First-principles data

tetragonal MoAl2O6 [No. 132] was studied in r²SCAN, where its net spin moment equals 0.00 μB per atom.
Within r2SCAN+U, triclinic VRu2O5 [No. 1] is found to have a volume per atom of 10.6 Å^3/atom.
Within r2SCAN+rVV10, orthorhombic MoTaRhO7 [No. 20] (non-spin-polarized) is found to have a volume per atom of 11.2 Å^3/atom.
Within rev-vdW-DF2, monoclinic Sr2Sb2Te3 [No. 15] is found to have a crystal density of 5.20 g/cm^3 and an electronic density of states at the Fermi level N(E_F) of 0.013 per eV per atom.